Ta(NtBu)(NEt2)3 adsorbed on bare Ti(0001), coverage 0.64 per nm², intact by r2SCAN+rVV10 (remark: the slab's magnetism is unchecked; the slab's magnetism is probably much exaggerated; at best metastable, as a reacted form is lower in r2SCAN+rVV10) → maximum change in C–N bond length upon adsorption 0.057 Å